Crystal	Space group	Case	Functional	Result
KCuZrSeS2	Cmcm	-	DFT (r2SCAN)	mass density 4.06 g cm⁻³; crystal binding energy relative to isolated atoms 4.57 eV atom⁻¹
SO3	P212121	(101) surface	DFT (r2SCAN)	γ_surf 0.03 J/m^2